Task: estimate the r²SCAN+U result for NaCuMnO4 (space group P2_1/m).
Answer: energy of formation -1.50 eV/atom

Task: estimate the PBE result for Mg3Pd (space group Cmcm).
Answer: energy of formation -0.40 eV/atom

Q: What does PBE give for Li5Cu2Al (space group P-4m2) (treated as non-magnetic)?
A: The energy of formation is -0.10 eV/atom.

Task: estimate the r²SCAN result for Ba3SrNb2O9 (space group P321).
Answer: energy of formation -3.18 eV/atom

Task: estimate the r²SCAN result for MnSiP2 (space group I-42d).
Answer: energy of formation -0.39 eV/atom

Task: estimate the r²SCAN+rVV10 result for TlCdI2Cl (space group Pmc21).
Answer: energy of formation -0.89 eV/atom

Task: estimate the r²SCAN result for V3Co2Si (space group Fd-3m).
Answer: energy of formation -0.30 eV/atom

Task: estimate the r²SCAN result for KTa(PO4)2 (space group C2/m).
Answer: energy of formation -2.67 eV/atom

Q: What does PBE give for GaNb4S8 (space group F-43m)?
A: The energy of formation is -1.04 eV/atom.

Task: estimate the r²SCAN result for Cu2Mn4Te5 (space group C2).
Answer: energy of formation -0.39 eV/atom

Task: estimate the r²SCAN result for Tl2CdF4 (space group C2/m).
Answer: energy of formation -2.11 eV/atom

Q: What does r²SCAN+U+rVV10 give for CoMnGaO4 (space group Imma)?
A: The energy of formation is -1.87 eV/atom.